Compound, Space group, Theory, Result
CaCuF6, C2/m, DFT (r2SCAN), hole mass 3° off the ab-plane normal 2.5 m₀; hole effective mass along the b axis 3.8 m₀; hole eff. mass (3° from a) 34 m₀
Ba3Ir2H12, P-3m1, DFT (r2SCAN), in-plane (ab) hole effective mass 26 m₀; effective mass of holes in the c direction 12 m₀
CsRb2Ca2F7, I4/mmm, DFT (r2SCAN), in-plane (ab) hole effective mass 12 m₀
Hg2SnBr2, R-3m, r2SCAN+rVV10, in-plane (ab) hole effective mass 0.92 m₀; effective mass of holes in the c direction 0.20 m₀
Li2CeMgSe4, P2/m, DFT (r2SCAN), hole eff. mass (3° from [101]) 0.52 m₀; hole eff. mass (3° from [10−1]) 1.3 m₀; hole effective mass along the b axis 2.0 m₀
Sr2CrO3Cl, P4/nmm, r2SCAN+U, in-plane (ab) hole effective mass 2.5 m₀
Li2HfS3, C2/m, DFT (r2SCAN), hole effective mass along the b axis 0.77 m₀; mh* (∥ a) 0.80 m₀; hole effective mass mh* normal to the (001) plane 1.1 m₀
FeZrF6, Immm, r2SCAN+U, effective mass of holes in the c direction 18 m₀; mh* (∥ a) 38 m₀; hole effective mass along the b axis 40 m₀